Simulation summary

DFT-PBEsol run on CPbTb2 in No. 194 (remark: 4f moments left out) finished: magnetization M = 0.00 μB/atom
r²SCAN+rVV10 run on ClCs2GeI3 in No. 36 finished: magnetization M = 0.00 μB/atom
r²SCAN+D3 run on Ba3N in No. 193 finished: magnetization M = 0.00 μB/atom
DFT-r2SCAN run on BaNb3O7 in No. 119 finished: magnetization M = 0.00 μB/atom
HSE06+D3 run on BiInSe3 in No. 11 finished: magnetization M = 0.00 μB/atom
r²SCAN+rVV10 run on F6K2Zr in No. 189 finished: magnetization M = 0.00 μB/atom
DFT-r2SCAN run on In2Pd3Zn in No. 123 finished: magnetization M = 0.00 μB/atom
DFT-HSE06 run on BF4Hg in No. 12 finished: magnetization M = 0.00 μB/atom
DFT-r2SCAN run on Mg2Yb in No. 227 finished: magnetization M = 0.00 μB/atom
DFT-r2SCAN run on H2NiTc in No. 166 finished: magnetization M = 0.00 μB/atom
DFT-r2SCAN run on P2RuSi2 in No. 9 finished: magnetization M = 0.00 μB/atom
DFT-r2SCAN run on AgCaSb in No. 186 finished: magnetization M = 0.00 μB/atom
DFT-r2SCAN run on Ba2InO6Ta in No. 225 finished: magnetization M = 0.00 μB/atom
DFT-HSE06 run on InNaS2 in No. 166 finished: magnetization M = 0.00 μB/atom
DFT-r2SCAN run on GePb3S4 in No. 221 finished: magnetization M = 0.00 μB/atom
r²SCAN+rVV10 run on Li2CdBr4 in I-42m finished: magnetization M = 0.00 μB/atom